Computed values

Task: estimate the DD-PBE0 result for a V_O+2H complex in a-GaZnO (Ga:Zn = 1:2) (no. of sampled sites that can trap electrons: 7, Fermi level position: CBM) (remark: a learned potential made the glass; not checked against measurements).
Answer: percentage of sites with q = 0 as the lowest-energy charge state 100 %

Q: What does HSE06-D3(BJ)//r2SCAN+rVV10 give for the reaction [C4H10O3P]H* + MoO2Cl2 → [C4H10O3P]MoOCl2(OH)* at a full inhibitor layer of butylphosphonic acid (bound by BuPO3H2 + OH* → PC4H10O3* + H2O; 4.5 per nm²), less one molecule per cell, on hydroxylated m-ZrO2(-111) with 4.5 bridging OH/nm² (lateral cell area: 1.33 nm²) (remark: not checked against measurements; an unconfirmed saddle; the reference layer relaxed to a lower form)?
A: The ΔE_TS (vs. separated reactants) is 0.70 eV and the ΔE‡ (from the adsorbed state) is 1.72 eV.

Q: What does HSE06 give for an O vacancy near the o-Hf0.5Zr0.5O2(100)/a-SiO2 interface (4.5 Å into orthorhombic Hf0.5Zr0.5O2 from interface 2, site bonded to 1 Hf + 2 Zr) (remark: one site in one model)?
A: The M_tot (spin) for charge state 0 is 0.00 μ_B and the shortest Hf–Zr separation across the vacancy, charge state 0 is 3.44 Å.

Task: estimate the ωB97M-V/SMD//B3LYP-D4 result for the aqueous-phase reaction of F⁻ with Si(GeH3)2(OH)-H (SiGe cluster model) that breaks the Si-H bond (microsolvated by 3 extra waters, 1 mol/L etchant, associative route) (remark: this method missed its lab check).
Answer: electronic energy ΔE of the prereaction complex referenced to the free reactants -48.0 kJ/mol, electronic energy of TS1 (Si–F bond formation) relative to the isolated reactants -31.4 kJ/mol, electronic energy of adduct IM1 with respect to the separated reactants -45.0 kJ/mol, ΔE_el(separated reactants → IM2, bond broken and new group on the central atom) 26.0 kJ/mol, electronic energy change from the separate reactants to transition state 3 (2 hydrogen transfers) 42.9 kJ/mol and ΔE_elec of the product complex vs. separated reactants -86.0 kJ/mol

Task: estimate the transition-state theory on optB88-vdW//r2SCAN+rVV10 result for the reaction [C2F3O2]* + Mo(CO)6 → [C2F3O2]Mo(CO)5* + CO at a full inhibitor layer of CF3COOH (bound by CF3COOH + NH2* → C2O2F3* + NH3; 3.4 per nm²), less one molecule per cell, on amorphous Si3N4 surface with 4.3 NH2 nm⁻² and 4.3 NH nm⁻² (1.16 nm² supercell, gas pressure 10 Pa) (remark: not checked against measurements; its edge-sharing tetrahedra may be unusually reactive; one patch of a glass that a learned potential made; the slab has a lower form; with estimated vibrations).
Answer: activation energy for reaction out of the adsorbed state from the Arrhenius equation at 250 °C 1.47 eV, lg(k/s⁻¹) for the reaction starting from the adsorbed state, 250 °C -1.3, log10 of the rate constant of the reverse reaction in s⁻¹ at 250 °C 7.7, −k_B d ln k_des/d(1/T) of the gaseous product at 250 °C 0.21 eV, log10 of the desorption rate constant of the gaseous product in s⁻¹ at 250 °C 12.3 and log10 of the fraction of impinging molecules that react at 250 °C -10.7

Q: What does r2SCAN+rVV10 give for wurtzite Ga0.75Sc0.25N with La on 4.17% of the cation sites (stress-free, one quasi-random Ga34Sc12La2N48 cell) (remark: this method missed its lab check)?
A: The ε_∞,⊥ is 5.89 and the ion-clamped dielectric constant parallel to c is 5.98.

Q: What does rev-vdW-DF2//r2SCAN+rVV10 give for the removal of one surface atom as Ni(g) on initially bare NiSi(010), in the setting Pnma, whose b is the shortest axis, after adsorbing 14.2 Br per nm² (1.13 nm² cell) (remark: not checked against measurements; a rebuilt layer, which a real surface needn't reach; an upper bound; the starting surface has a lower form)?
A: The removal energy of the most easily removed site found, with surface species providing any ligands is 5.21 eV.

Task: estimate the detailed balance with unit sticking on rev-vdW-DF2 result for CH3N(CH3)CHCH2 adsorbed on Al/Ni-terminated NiAl(110) (remark: this method missed its lab check on binding energies).
Answer: log10 k_des (s⁻¹) at 200 °C 9.3, log10 k_des (s⁻¹) at 300 °C 10.9 and log10 k_des (s⁻¹) at 400 °C 12.0

Task: estimate the HSE06 result for phosphorus incorporated on the silicon sublattice in beta-MoSi2 [#180] (using elemental reference phases for the atomic chemical potentials) (remark: an unsure finite-size correction; not checked against measurements).
Answer: defect formation energy at mid-gap 0.98 eV, equilibrium charge state for a mid-gap Fermi level 1 e and formation energy (charge +1, Fermi level at VBM) 0.72 eV

Task: estimate the HSE06 on r2SCAN+rVV10 geometries result for SnS-structured monolayer SnSe (under -2% uniaxial strain along the zigzag direction, armchair lattice constant fixed, relaxed from a polar initial structure) (remark: not checked against measurements).
Answer: in-plane component of the 2D polarization 310 pC/m and metal-ion effective charge averaged over its polar off-centering 5.1 e

Task: estimate the B3LYP-D4/C-PCM with no outer waters result for aqueous-phase [Pd(OH)3(H2O)3]+ (octahedral, S = 0).
Answer: d(O–H) of the most positively charged hydrogen 0.975 Å, zero-point energy 308.8 kJ/mol and coordination number of Pd 6

Q: What does HSE06 on r2SCAN geometries give for an In atom (neighbours O at 2.06, 2.14, 2.16, 2.18 and 2.25 Å; nearest metal Zn at 3.04 Å; 5.19 Å from the defect) at an O vacancy holding one H (charge 0; as H on metal; the missing O was bonded to 1 Ga and 3 Zn; nearest metals Zn at 1.6 Å, Zn at 1.7 Å, Zn at 1.8 Å, Zn at 3.5 Å and Zn at 3.5 Å) in amorphous In-Ga-Zn-O (In:Ga:Zn = 1:3:6) (remark: a learned potential made the glass; this form is never the stable one in HSE06)?
A: The s-channel spin population in the atom's projector augmented-wave sphere is 0.001 electrons, the atomic p spin population (PAW sphere) is 0.001 electrons and the d contribution to the atomic spin moment inside the PAW sphere is 0.001 electrons.

Task: estimate the harmonic transition-state theory on r2SCAN+rVV10//rev-vdW-DF2 result for IrCl3(ad) + SiCl3(ad) → IrCl2(ad) + SiCl4(ad) on IrSi(011) (Si termination, b < a < c) (remark: the same calculation in rev-vdW-DF2 missed its lab check on barriers; the barrier may be far too high, as the path may not begin at the reactant's lowest pose; the path may not begin at the reactant's pose; further bonds break past the saddle).
Answer: log10 of the reverse rate coefficient in s⁻¹ per surface site at 300 °C, for unit coverages of the reacting species 4.1

Q: What does LAK + Boltzmann transport with a constant relaxation time give for Ta3S2 [#39] (structure optimized with r2SCAN, axes chosen so that b > a > c) (remark: the same calculation in r2SCAN missed its lab check on Hall coefficients for a constant mean free path; its Fermi surface is small, so slight doping could change this greatly; so anisotropic that a polycrystal's value can lie far from the mean)?
A: The ordinary R_H (B ∥ a, B → 0, 295 K) is 95.2 ×10⁻¹⁰ m³/C, the ordinary R_H at 295 K (H ∥ b, low-field limit, negative if electron-like) is -45.8 ×10⁻¹⁰ m³/C, the ordinary Hall coefficient R_0 in the low-field limit (T = 295 K, H ∥ c, negative for electrons) is -65.6 ×10⁻¹⁰ m³/C and the ordinary ⟨R_H⟩ (295 K, B → 0, orientation average) is -5.40 ×10⁻¹⁰ m³/C.

Task: estimate the ωB97X-D3(BJ) result for the vapor-phase ligand metathesis of GaF3 with BH3 giving GaHF2 and BH2F.
Answer: ΔS_TS (298 K, 1 bar, singlet, step 2 of 2, vs. separated reactants) -134.5 J/(mol K) and ZPE contribution to ΔH‡ referenced to infinitely separated reactants (singlet channel, step 2 of 2) 8.5 kJ/mol

Q: What does r2SCAN give for the interface between hcp Ru(0001) and bcc Mo(001) (stacking from bottom to top, 5:3 coincidence cell, strain ≤ 2.6%, close-packed rows rotated by 14° from one crystal to the next) (remark: an idealized interface; a lower structure may exist)?
A: The interplanar spacing across the interface between the lower Ru and upper Mo crystals is 0.32 Å and the smallest nearest-neighbour Ru–Mo separation between the lower ruthenium and upper molybdenum crystals is 2.46 Å.

Q: What does r2SCAN + defect scattering theory give for interstitial sulfur in CoSi [#198] (remark: not checked against measurements; only the initial slope, as a whole at.% may add far less; may not be converged with the cell's size; a host atom left its site as it relaxed)?
A: The dilute-limit defect resistivity per at.% is 2170 μΩ cm per at.%.

Task: estimate the rev-vdW-DF2 result for the Ru(PF3)* ⟶ Ru* + PF3* dissociation on the Al-terminated (100) facet of RuAl.
Answer: Ru-P bond length in the transition state (breaking bond) 3.61 Å, transition-state imaginary-mode wavenumber with immobile slab atoms, sign dropped 46 cm-1, q_ads(TS), net Bader charge -2.15 e and ΔZPE‡ (forward) -0.04 eV

Task: estimate the HSE06 result for Ti on Hf's site in monoclinic HfO2 [P21/c] (net spin 1 μB at charge -1 and 2 μB at charge -2) (remark: the host also self-traps holes; such values missed their lab check).
Answer: free-to-bound emission linewidth at 0 K (hole capture in charge state -2) 0.56 eV

Q: What does PBEsol on r2SCAN+rVV10 geometries give for perovskite SrTiO3 with 1 La for Sr and 1 Al for Ti in 4 formula units (lowest arrangement found, (001) film clamped to the lattice of SrMoO3, space group P1, pseudocubic axes a ≤ b) (remark: not checked against measurements; for one orientation of the dopants)?
A: The average Born effective charge of O along the a axis is -2.85 e, the average Born effective charge of O along the b axis is -2.85 e and the mean oxygen Born dynamical charge along c is -2.97 e.

Task: estimate the r2SCAN+rVV10 result for the coherent Cu/ZrN(100) film-substrate system, with Cu strained to the bare substrate (2-ML overlayer).
Answer: work function 4.11 eV, closest film–substrate contact to N, first film layer 2.05 Å, average Bader charge of the first-layer atoms -0.09 e, absolute Hirshfeld spin moment per atom of the top layer 0.00 μ_B and d-band center of the topmost atomic layer (E_F = 0) -2.33 eV

Q: What does r2SCAN give for magnesium-doped wurtzite ZnO, 50% of cation sites, column-ordered along the c direction (unstressed, Zn24Mg24O48 simulation cell, polarization switching of 48 f.u. along the lowest unconstrained path identified) (remark: not checked against measurements; its saddle is one of uniform reversal)?
A: The energy barrier for polarization reversal is 44.3 meV per formula unit.

Q: What does transition-state theory on r2SCAN+rVV10 give for the reaction Si-H + H2O → Si-OH + H2 of one molecule with one Si-H bond in amorphous Si:H at 10 at.% H concentration (cell composition H12Si108) (at one 1.5 Å bond picked for a low product, with the attacked Si bonded to 1 H and 3 Si, and the leaving H to 1 Si) (remark: not checked against measurements; a learned potential made the glass; no tunnelling or back reaction)?
A: The lg A at 25 °C (prefactor A in s⁻¹, incl. ZPVE contribution) is 13.5, the log₁₀ k (k in s⁻¹, from the reactant complex, 400 °C) is 1.7, the lg A at 400 °C (prefactor A in s⁻¹, incl. ZPVE contribution) is 12.2, the log₁₀ k (k in s⁻¹, from the reactant complex, 900 °C) is 5.7 and the lg A at 900 °C (prefactor A in s⁻¹, incl. ZPVE contribution) is 11.7.

Task: estimate the LDA result for Pca2_1 ZrO2:La with 6.25% La on the cation sublattice and 1.56% compensating plus 1.56% uncompensated V_O on the O sublattice (0 GPa, one Zr30La2O62 quasirandom supercell, spatially uniform +P to −P switching, tetragonal pathway) (remark: the same calculation in r2SCAN+rVV10 missed its lab check; an electronic state is unsure; real films switch at far lower fields).
Answer: intrinsic coercive field for forward switching, from the steepest slope of the energy path 24.5 MV/cm and intrinsic coercive field for backward switching, from the steepest slope of the energy path 5.7 MV/cm